Computed values

Within DFT (r2SCAN), Er5Si3 on Si(001), with segregated B is found to have an interfacial energy γ of 0.63 J/m^2.
Within HSE06+SOC, the Ge/In$_{0.1875}$Ga$_{0.8125}$P interface, (110) orientation, at the in-plane lattice constant of Ge (remark: this method failed a lab check: barrier for electrons) is found to have an electron barrier from Ge into In$_{0.1875}$Ga$_{0.8125}$P of 0.270 eV.
an orthorhombic Fe$_{3}$C(010)/rhombohedral Al$_{2}$O$_{3}$(01$\bar{1}$2) junction was studied in r2SCAN+rVV10 (remark: this method failed a lab check: work of separation), where its separation work equals 2.12 J/m^2.
Rh(111) on HfO2(110) (polar orthorhombic hafnia structure) was studied in r2SCAN+rVV10 with HSE06 band edges, where its Schottky barrier height for electrons equals 3.24 eV.